DFT results

Calculations on the initial uptake of bis(ethylcyclopentadienyl)ruthenium after the inhibitor (dimethylamino)trimethylsilane (100 Pa; a full layer wherever it stays) on pristine W(110) against a methylated amorphous SiO2 model of SiOCH bearing 2.8 Si-CH3 and 1.4 OH groups per nm² (at 10 Pa precursor) with transition-state theory on optB88-vdW//r2SCAN+rVV10 (no better than guessing on published processes) (remark: r2SCAN+rVV10 missed its lab check on sticking probabilities; first steps on ideal surfaces, not a film's selectivity; one patch of a glass that a learned potential made; the slab may have a lower form; this approach missed its lab check on selectivity; uptake on W(110) may be too high) yield a base-10 logarithm of the uptake rate on W(110) relative to SiOCH at 150 °C of 11.7, a base-10 logarithm of the uptake rate on W(110) relative to SiOCH at 250 °C of 8.3 and a base-10 logarithm of the uptake rate on W(110) relative to SiOCH at 350 °C of 6.1.